amorphous oxide of Ga and Zn in the atomic ratio 2:1, O atom (bonded to 2 Ga and 1 Zn; 3.02 Å from the defect) at interstitial H (charge -1; as a hydroxyl; nearest metals Zn at 2.3 Å, Ga at 2.4 Å, Ga at 2.5 Å, Zn at 2.6 Å and Ga at 3.3 Å); r2SCAN meta-GGA (remark: not checked against measurements; a learned potential made the glass; it may ionize in a larger cell; metals trap two of the electrons; without the cell's charged background, about 0.2 eV higher per unit of positive charge; with the core hole its sign may differ); initial-state O 1s binding-energy shift (relative to its element's mean in the defect-free film) 0.18 eV; initial-state O 1s binding-energy shift (relative to the same atom without the defect) -0.25 eV
amorphous oxide of Ga and Zn in the atomic ratio 1:1, O atom (neighbours Ga at 1.83 Å (which has 4 O), Ga at 1.86 Å (4 O), Zn at 2.03 Å (4 O)), melt-quench model no. 6, without defects; r2SCAN meta-GGA (remark: not checked against measurements; a learned potential made the glass); initial-state O 1s binding-energy shift (relative to its element's mean in the defect-free film) -0.08 eV
amorphous oxide of In and Zn in the atomic ratio 2:1, O atom (bonded to 2 In and 2 Zn; 3.16 Å from the defect) at interstitial H (charge -1; as H on metal; nearest metals Zn at 1.7 Å, In at 1.9 Å, In at 2.7 Å, In at 3.1 Å and In at 3.2 Å); r2SCAN meta-GGA (remark: not checked against measurements; a learned potential made the glass; usually not the lowest form at this charge; without the cell's charged background, about 0.2 eV higher per unit of positive charge; with the core hole its sign may differ); initial-state O 1s binding-energy shift (relative to its element's mean in the defect-free film) -0.16 eV; initial-state O 1s binding-energy shift (relative to the same atom without the defect) -0.30 eV
amorphous In-Ga-Zn oxide (In:Ga:Zn = 1:2:1), O atom (bonded to 1 In, 1 Ga and 1 Zn; 3.26 Å from the defect) at an O vacancy holding one H (charge +1; as H on metal; the missing O was bonded to 1 In, 1 Ga and 1 Zn; nearest metals Ga at 1.8 Å, Zn at 2.3 Å, In at 2.6 Å, Ga at 3.2 Å and Zn at 3.3 Å); r2SCAN meta-GGA (remark: not checked against measurements; a learned potential made the glass; without the cell's charged background, about 0.2 eV higher per unit of positive charge; with the core hole its sign may differ); initial-state O 1s binding-energy shift (relative to its element's mean in the defect-free film) 0.19 eV; initial-state O 1s binding-energy shift (relative to the same atom without the defect) 0.23 eV
amorphous oxide of In and Zn in the atomic ratio 1:1, O atom (bonded to 2 In and 1 Zn; to 3 In and 1 Zn without the defect; 3.34 Å from the defect) at interstitial H (charge -1; as a hydroxyl; nearest metals Zn at 2.3 Å, Zn at 2.5 Å, In at 2.8 Å, Zn at 3.3 Å and In at 3.3 Å); r2SCAN meta-GGA (remark: not checked against measurements; a learned potential made the glass; it may ionize in a larger cell; metals trap two of the electrons, and in HSE06 such forms are almost never as stable as charge +1; without the cell's charged background, about 0.2 eV higher per unit of positive charge; with the core hole its sign may differ); initial-state O 1s binding-energy shift (relative to its element's mean in the defect-free film) -0.13 eV; initial-state O 1s binding-energy shift (relative to the same atom without the defect) -0.59 eV
amorphous In-Zn oxide (In:Zn = 5:1), O atom (bonded to 2 In and 2 Zn; 2.72 Å from the defect) at an O vacancy holding one H (charge +1; as H on metal; the missing O was bonded to 2 In and 2 Zn; nearest metals Zn at 1.9 Å, In at 2.2 Å, In at 2.3 Å, Zn at 2.7 Å and In at 3.8 Å); r2SCAN meta-GGA (remark: not checked against measurements; a learned potential made the glass; without the cell's charged background, about 0.2 eV higher per unit of positive charge; with the core hole its sign may differ); initial-state O 1s binding-energy shift (relative to its element's mean in the defect-free film) 0.40 eV; initial-state O 1s binding-energy shift (relative to the same atom without the defect) 0.42 eV
amorphous Ga2O3, O atom (bonded to 3 Ga; 2.76 Å from the defect) at interstitial H (charge -1; as H on metal; nearest metals Ga at 1.6 Å, Ga at 1.9 Å, Ga at 2.9 Å, Ga at 3.0 Å and Ga at 3.4 Å); r2SCAN meta-GGA (remark: not checked against measurements; a learned potential made the glass; usually not the lowest form at this charge; includes a lasting rearrangement of the glass; without the cell's charged background, about 0.2 eV higher per unit of positive charge; with the core hole its sign may differ); initial-state O 1s binding-energy shift (relative to its element's mean in the defect-free film) -0.16 eV; initial-state O 1s binding-energy shift (relative to the same atom without the defect) -0.15 eV
amorphous oxide of In and Zn in the atomic ratio 1:2, O atom (bonded to 1 In and 3 Zn; 3.94 Å from the defect) at an O vacancy holding two H (charge +2; as one H on metal and a hydroxyl; the missing O was bonded to 2 In and 2 Zn; nearest metals In at 2.1 Å, Zn at 2.1 Å, Zn at 2.4 Å, In at 2.8 Å and Zn at 3.0 Å); r2SCAN meta-GGA (remark: not checked against measurements; a learned potential made the glass; without the cell's charged background, about 0.2 eV higher per unit of positive charge; with the core hole its sign may differ); initial-state O 1s binding-energy shift (relative to its element's mean in the defect-free film) -0.18 eV; initial-state O 1s binding-energy shift (relative to the same atom without the defect) 0.11 eV
amorphous oxide of Ga and Zn in the atomic ratio 5:1, O atom (bonded to 2 Ga and 1 Zn; 2.65 Å from the defect) at an O vacancy (charge 0; the missing O was bonded to 2 Ga and 1 Zn; nearest metals Ga at 1.4 Å, Ga at 1.6 Å, Zn at 2.3 Å, Ga at 2.8 Å and Ga at 3.2 Å); r2SCAN meta-GGA (remark: not checked against measurements; a learned potential made the glass; with the core hole its sign may differ); initial-state O 1s binding-energy shift (relative to its element's mean in the defect-free film) -0.20 eV; initial-state O 1s binding-energy shift (relative to the same atom without the defect) -0.03 eV
a-InGaZnO$_4$ cooled at a rate of 3 × 10¹² K/s, O atom (bonded to 1 In, 1 Ga and 2 Zn; 3.78 Å from the defect) at an O vacancy (charge +2; the missing O was bonded to 1 In and 1 Ga; nearest metals In at 2.3 Å, Zn at 2.9 Å, Ga at 3.1 Å, In at 3.2 Å and In at 3.3 Å); r2SCAN meta-GGA (remark: not checked against measurements; a learned potential made the glass; includes a lasting rearrangement of the glass; without the cell's charged background, about 0.2 eV higher per unit of positive charge; with the core hole its sign may differ); initial-state O 1s binding-energy shift (relative to its element's mean in the defect-free film) -0.27 eV; initial-state O 1s binding-energy shift (relative to the same atom without the defect) -0.14 eV
amorphous In-Ga oxide (In:Ga = 1:1), O atom (bonded to 2 In and 2 Ga; 3.67 Å from the defect) at an O vacancy (charge 0; the missing O was bonded to 2 In and 2 Ga; nearest metals Ga at 1.3 Å, In at 1.9 Å, In at 2.2 Å, Ga at 2.6 Å and Ga at 3.6 Å); r2SCAN meta-GGA (remark: not checked against measurements; a learned potential made the glass; with the core hole its sign may differ); initial-state O 1s binding-energy shift (relative to its element's mean in the defect-free film) -0.16 eV; initial-state O 1s binding-energy shift (relative to the same atom without the defect) -0.07 eV
amorphous In-Ga-Zn-O (In:Ga:Zn = 2:1:3), O atom (bonded to 4 Zn; 2.97 Å from the defect) at interstitial H (charge -1; as a hydroxyl; nearest metals Zn at 2.4 Å, Ga at 2.4 Å, Zn at 2.4 Å, Zn at 2.7 Å and Ga at 3.1 Å); r2SCAN meta-GGA (remark: not checked against measurements; a learned potential made the glass; it may ionize in a larger cell; metals trap two of the electrons, and in HSE06 such forms are almost never as stable as charge +1; without the cell's charged background, about 0.2 eV higher per unit of positive charge; with the core hole its sign may differ); initial-state O 1s binding-energy shift (relative to its element's mean in the defect-free film) -0.18 eV; initial-state O 1s binding-energy shift (relative to the same atom without the defect) -0.28 eV
amorphous In-Ga-Zn-O (In:Ga:Zn = 1:3:6), O atom (bonded to 4 Zn; 3.17 Å from the defect) at interstitial H (charge -1; as a hydroxyl; nearest metals Zn at 2.2 Å, Zn at 2.4 Å, Ga at 2.4 Å, Zn at 2.7 Å and Zn at 2.8 Å); r2SCAN meta-GGA (remark: not checked against measurements; a learned potential made the glass; metals trap two of the electrons, and in HSE06 such forms are almost never as stable as charge +1; includes a lasting rearrangement of the glass; without the cell's charged background, about 0.2 eV higher per unit of positive charge; with the core hole its sign may differ); initial-state O 1s binding-energy shift (relative to its element's mean in the defect-free film) -0.06 eV; initial-state O 1s binding-energy shift (relative to the same atom without the defect) -0.12 eV
amorphous oxide of Ga and Zn in the atomic ratio 1:2, O atom (bonded to 4 Zn; 3.67 Å from the defect) at an O vacancy holding one H (charge -1; as H on metal; the missing O was bonded to 1 Ga and 2 Zn; nearest metals Zn at 1.4 Å, Ga at 1.6 Å, Zn at 2.3 Å, Zn at 3.2 Å and Zn at 3.3 Å); r2SCAN meta-GGA (remark: not checked against measurements; a learned potential made the glass; metals trap two of the electrons, and in HSE06 such forms are almost never as stable as charge +1; without the cell's charged background, about 0.2 eV higher per unit of positive charge; with the core hole its sign may differ); initial-state O 1s binding-energy shift (relative to its element's mean in the defect-free film) -0.43 eV; initial-state O 1s binding-energy shift (relative to the same atom without the defect) 0.00 eV
amorphous In-Ga-Zn-O (In:Ga:Zn = 1:4:1), O atom (neighbours Ga at 1.87 Å (which has 5 O), Ga at 1.92 Å (5 O), In at 2.10 Å (5 O)), melt-quench model no. 8, without defects; r2SCAN meta-GGA (remark: not checked against measurements; a learned potential made the glass); initial-state O 1s binding-energy shift (relative to its element's mean in the defect-free film) -0.26 eV
amorphous In-Ga-Zn-O (In:Ga:Zn = 3:1:2), O atom (bonded to 3 In, 1 Ga and 1 Zn; to 2 In, 1 Ga and 1 Zn without the defect; 2.77 Å from the defect) at an O vacancy with one H 4.4 Å away (charge -1; as H on metal; the missing O was bonded to 3 In; the metals nearest to the vacant site are In at 1.5 Å, In at 2.2 Å, Ga at 2.5 Å, In at 2.7 Å and In at 3.5 Å); r2SCAN meta-GGA (remark: not checked against measurements; a learned potential made the glass; it may ionize in a larger cell; metals trap two of the electrons, and in HSE06 such forms are almost never as stable as charge +1; includes a lasting rearrangement of the glass; without the cell's charged background, about 0.2 eV higher per unit of positive charge; with the core hole its sign may differ); initial-state O 1s binding-energy shift (relative to its element's mean in the defect-free film) 0.38 eV; initial-state O 1s binding-energy shift (relative to the same atom without the defect) 0.34 eV
amorphous In-Ga-Zn oxide (In:Ga:Zn = 2:1:2), O atom (bonded to 2 In and 1 Ga; 3.26 Å from the defect) at interstitial H (charge -1; as a hydroxyl; nearest metals In at 2.6 Å, In at 2.7 Å, Ga at 2.7 Å, In at 2.8 Å and In at 3.0 Å); r2SCAN meta-GGA (remark: not checked against measurements; a learned potential made the glass; it may ionize in a larger cell; metals trap two of the electrons, and in HSE06 such forms are almost never as stable as charge +1; includes a lasting rearrangement of the glass; without the cell's charged background, about 0.2 eV higher per unit of positive charge; with the core hole its sign may differ); initial-state O 1s binding-energy shift (relative to its element's mean in the defect-free film) -0.14 eV; initial-state O 1s binding-energy shift (relative to the same atom without the defect) 0.11 eV
amorphous oxide of Ga and Zn in the atomic ratio 1:5, O atom (bonded to 4 Zn; 3.04 Å from the defect) at interstitial H (charge -1; as a hydroxyl; nearest metals Zn at 2.4 Å, Zn at 2.4 Å, Zn at 2.5 Å, Ga at 2.6 Å and Zn at 2.8 Å); r2SCAN meta-GGA (remark: not checked against measurements; a learned potential made the glass; metals trap two of the electrons, and in HSE06 such forms are almost never as stable as charge +1; without the cell's charged background, about 0.2 eV higher per unit of positive charge; with the core hole its sign may differ); initial-state O 1s binding-energy shift (relative to its element's mean in the defect-free film) -0.03 eV; initial-state O 1s binding-energy shift (relative to the same atom without the defect) -0.01 eV
amorphous oxide of In and Ga in the atomic ratio 2:1, O atom (bonded to 3 In; 1.84 Å from the defect) at interstitial H (charge +1; as a hydroxyl; nearest metals In at 2.5 Å, In at 2.6 Å, In at 2.7 Å, In at 2.7 Å and Ga at 3.2 Å); r2SCAN meta-GGA (remark: not checked against measurements; a learned potential made the glass; without the cell's charged background, about 0.2 eV higher per unit of positive charge; with the core hole its sign may differ); initial-state O 1s binding-energy shift (relative to its element's mean in the defect-free film) -0.47 eV; initial-state O 1s binding-energy shift (relative to the same atom without the defect) 0.22 eV
amorphous In-Ga-Zn-O (In:Ga:Zn = 3:2:1), O atom (bonded to 1 In and 2 Ga; 2.74 Å from the defect) at an O vacancy (charge 0; the missing O was bonded to 2 In and 2 Ga; nearest metals Ga at 1.7 Å, Ga at 1.8 Å, In at 2.0 Å, In at 2.4 Å and In at 3.5 Å); r2SCAN meta-GGA (remark: not checked against measurements; a learned potential made the glass; includes a lasting rearrangement of the glass; with the core hole its sign may differ); initial-state O 1s binding-energy shift (relative to its element's mean in the defect-free film) -0.01 eV; initial-state O 1s binding-energy shift (relative to the same atom without the defect) 0.04 eV
amorphous In-Ga-Zn-O (In:Ga:Zn = 1:1:2), O atom (bonded to 2 Ga and 1 Zn; 3.39 Å from the defect) at an O vacancy holding one H (charge +1; as H on metal; the missing O was bonded to 2 Ga and 1 Zn; nearest metals Ga at 1.8 Å, Zn at 2.2 Å, Ga at 2.9 Å, Zn at 3.1 Å and Zn at 3.2 Å); r2SCAN meta-GGA (remark: not checked against measurements; a learned potential made the glass; includes a lasting rearrangement of the glass; without the cell's charged background, about 0.2 eV higher per unit of positive charge; with the core hole its sign may differ); initial-state O 1s binding-energy shift (relative to its element's mean in the defect-free film) 0.03 eV; initial-state O 1s binding-energy shift (relative to the same atom without the defect) 0.22 eV
amorphous oxide of In and Ga in the atomic ratio 1:5, O atom (bonded to 1 In and 2 Ga; 3.61 Å from the defect) at an O vacancy (charge 0; the missing O was bonded to 3 Ga; nearest metals Ga at 1.9 Å, Ga at 2.2 Å, Ga at 2.4 Å, Ga at 2.6 Å and Ga at 3.9 Å); r2SCAN meta-GGA (remark: not checked against measurements; a learned potential made the glass; with the core hole its sign may differ); initial-state O 1s binding-energy shift (relative to its element's mean in the defect-free film) 0.02 eV; initial-state O 1s binding-energy shift (relative to the same atom without the defect) 0.18 eV
amorphous In-Ga-Zn-O (In:Ga:Zn = 1:3:2), O atom (bonded to 1 In, 2 Ga and 1 Zn; 2.81 Å from the defect) at an O vacancy holding one H (charge -1; as H on metal; the missing O was bonded to 2 Ga and 1 Zn; nearest metals Ga at 1.6 Å, Zn at 1.7 Å, Ga at 1.9 Å, Ga at 2.9 Å and Zn at 3.4 Å); r2SCAN meta-GGA (remark: not checked against measurements; a learned potential made the glass; it may ionize in a larger cell; metals trap two of the electrons, and in HSE06 such forms are almost never as stable as charge +1; without the cell's charged background, about 0.2 eV higher per unit of positive charge; with the core hole its sign may differ); initial-state O 1s binding-energy shift (relative to its element's mean in the defect-free film) 0.32 eV; initial-state O 1s binding-energy shift (relative to the same atom without the defect) -0.41 eV
amorphous In-Ga-Zn oxide (In:Ga:Zn = 3:1:1), O atom (bonded to 2 In and 2 Ga; to 2 In and 1 Ga without the defect; 3.16 Å from the defect) at interstitial H (charge +1; as a hydroxyl; nearest metals Zn at 2.3 Å, In at 2.6 Å, In at 2.6 Å, In at 2.6 Å and In at 3.0 Å); r2SCAN meta-GGA (remark: not checked against measurements; a learned potential made the glass; the structure isn't a minimum in HSE06; includes a lasting rearrangement of the glass; without the cell's charged background, about 0.2 eV higher per unit of positive charge; with the core hole its sign may differ); initial-state O 1s binding-energy shift (relative to its element's mean in the defect-free film) 0.31 eV; initial-state O 1s binding-energy shift (relative to the same atom without the defect) 0.65 eV